r²SCAN gives MoSiC2 [P-4m2] an average volume per atom of 11.7 Å3/atom. When InSe (phase not stated) is measured, the density is 5.55 g/cm³. GGA-PBEsol gives rock-salt indium monoselenide a calculated density of 6.564 g/cc, an average nearest-neighbor distance of 2.905 Å, a lattice parameter a of 5.810 Å and a mean bond length between the Se site and its 6 nearest neighbours of 2.905 Å.